Computed values

Task: estimate the r2SCAN result for orthorhombic SrEuHf2O6 (Cmmm).
Answer: formation energy -3.61 eV/atom

Task: estimate the r2SCAN result for orthorhombic La2CuAg3 (Pmm2).
Answer: formation energy -0.25 eV/atom

Task: estimate the r2SCAN result for monoclinic La4MgGa (Pm).
Answer: formation energy -0.21 eV/atom

Q: What does r2SCAN give for cubic ScMgRhAu (F-43m)?
A: The formation energy is -0.75 eV/atom.

Q: What does r2SCAN give for YbAs (Fm-3m)?
A: The formation energy is -1.40 eV/atom.
In experiments on it, the formation enthalpy is -61.8 kcal/mol (NaCl structure).

Q: What does r2SCAN give for tetragonal Ta2Pd9Zn (P4/mmm)?
A: The formation energy is -0.47 eV/atom.

Task: estimate the r2SCAN+U result for rhombohedral Ba4LaMn3O12 (R-3m).
Answer: formation energy -2.66 eV/atom

Q: What does r2SCAN give for tetragonal YSc4Pd5 (P4/mmm)?
A: The formation energy is -0.90 eV/atom.

Task: estimate the r2SCAN result for ScZn4Al (C2/m).
Answer: formation energy -0.26 eV/atom

Q: What does r2SCAN+rVV10 give for tetragonal Na3Ag2Br5 (I4/mmm)?
A: The formation energy is -1.25 eV/atom.

Q: What does r2SCAN give for Hf3Ni2Zn (P4/mmm)?
A: The formation energy is -0.32 eV/atom.

Q: What does r2SCAN+U+rVV10 give for trigonal Tl3Cu2PdBr8 (P-3m1)?
A: The formation energy is -0.61 eV/atom.